Computed values

formula & space group & theory & result \\
\hline
CaMg2MoN4 & Pmn2_1 & r²SCAN & calculated minimum direct band gap 3.49 eV \\
Rb3NaAu2As2 & Pm & HSE06 & calculated minimum direct band gap 1.43 eV; calculated band gap including spin-orbit coupling 1.28 eV; calculated Eg^dir (with SOC) 1.37 eV \\